First-principles data

crystal	system	method	remark	¹⁷O NMR quadrupolar coupling parameter C_Q [MHz]	EFG asymmetry parameter η
non-crystalline InGaZnO$_{4}$ formed by cooling at 270 kelvin per picosecond	O atom (bonded to 1 In and 3 Zn at 1.95 to 2.12 Å), defect-free, quenched sample 7	DFT (r2SCAN)	such values missed their lab check; a learned potential made the glass	3.76	0.14